Si0.5Ge0.5(100)-(2×1), with one H on each dimer atom, then modified (added HF: 0.8 per nm²), recoil ejection of SiHF from the surface, kick along the outward normal to the group SiHF as a whole, which has 2 Si-Si bonds to the surface and whose Si lies 1.47 Å below the highest atom, 1.22 nm² cell at 0 K by r²SCAN molecular dynamics (remark: not checked against measurements) => kinetic energy left in the outward centre-of-mass motion of SiHF once free of the surface, estimated for a recoil of 7.019 eV 0.33 eV